DFT results

AlN (aluminum nitride), selenium-on-nitrogen substitution, ground-state configuration in each charge state
functional: DFT-HSE06
remark: not checked against measurements
relaxation volume (charge +1, Fermi level at the valence band top): 15.6 Å³
relaxation volume (charge +1, Fermi level at the conduction band bottom): 22.6 Å³
slope of the formation energy with tensile biaxial strain in the (001) plane (charge +1, Fermi level at the valence band top): -215 meV/%
slope of the formation energy with tensile strain under uniaxial stress along [100] (charge +1, Fermi level at the valence band top): -76 meV/%

RhAl (rhodium aluminide) in Pm-3m, cubic, fluorine interstitial, most favorable position, F 2-fold coordinated by Al
functional: DFT-r2SCAN
remark: rough, from a coarse k-mesh
relaxation volume: 14.3 Å³

4H-silicon carbide, beryllium interstitial, in the energetically most favorable arrangement on its migration route
functional: DFT-HSE06
remark: not checked against measurements
relaxation volume (charge +2, Fermi level at the valence band top): 2.8 Å³
relaxation volume (charge +2, Fermi level at the conduction band bottom): 3.6 Å³

CuAl2 (copper dialuminide) in I4/mcm, tetragonal, N(i) diffusion, at the highest-energy transition state for diffusion along [001], N coordinated by 5 Al
functional: DFT-r2SCAN
remark: rough, from a coarse k-mesh
relaxation volume: 7.6 Å³